DFT results

According to r²SCAN, Ti2Ta2NbB6 (Cmmm) has a calculated E_g^SOC of 0.00 eV.

At the r2SCAN+rVV10 level, rubidium neptunium oxide (Rb12NpO7) (R-3) shows a calculated E_g^SOC of 0.00 eV.

According to r²SCAN, intermetallic La10In3Sn3 (P-62m) has a calculated E_g^SOC of 0.00 eV.

At the r²SCAN level, Sc3P2Te (P6_3/mmc) shows a calculated E_g^SOC of 0.00 eV.

According to HSE06, SnSb2Te3 (P-3m1) has a calculated E_g^SOC of 0.00 eV.

According to r2SCAN+rVV10, chromium titanium telluride (Cr2TiTe6) (C2/m) has a calculated E_g^SOC of 0.00 eV.

At the r²SCAN level, intermetallic MgRu4Sn6 (I-42m) shows a calculated E_g^SOC of 0.00 eV.

According to r²SCAN, body-centered cubic platinum has a calculated E_g^SOC of 0.00 eV. In experiments on Pt (Fm-3m), the band gap is 0 eV (a metal, no gap).

According to r2SCAN+rVV10, manganese telluride (Mn5Te8) (C2/m) has a calculated E_g^SOC of 0.00 eV.

According to HSE06, intermetallic CdSnBi2 (I-42d) has a calculated E_g^SOC of 0.00 eV.

At the HSE06 level, GeSi15 (P-1) shows a calculated E_g^SOC of 1.10 eV.

According to r²SCAN, zirconium osmium germanide (ZrOsGe) (P-62m) has a calculated E_g^SOC of 0.00 eV.